1. YSc₅Sb₆ in C2/m: r2SCAN+rVV10 Vzz at the Y nucleus -0.14 ×10²¹ V/m², ηQ(Y) 0.87
2. Y₈ZnTe₄Se₃ in R-3m: r2SCAN+rVV10 Vzz at the Zn nucleus -0.32 ×10²¹ V/m², ηQ(Zn) 0.00, absolute value of the nuclear quadrupole coupling constant of zinc 0.951 MHz, highest Zn NQR frequency 0.285 MHz, Vzz at the Se nucleus 2.11 ×10²¹ V/m², ηQ(Se) 0.63
3. Sr₃NiAu in C2/m: r2SCAN Vzz at the Ni nucleus -2.72 ×10²¹ V/m², ηQ(Ni) 0.25, absolute value of the nuclear quadrupole coupling constant of nickel 10.7 MHz, highest Ni NQR frequency 5.39 MHz
4. TiAgAu in P4/nmm: r2SCAN Vzz at the Ti nucleus 2.13 ×10²¹ V/m², ηQ(Ti) 0.00, absolute value of the nuclear quadrupole coupling constant of titanium 12.7 MHz, highest Ti NQR frequency 2.72 MHz, Vzz at the Ag nucleus 1.28 ×10²¹ V/m², ηQ(Ag) 0.00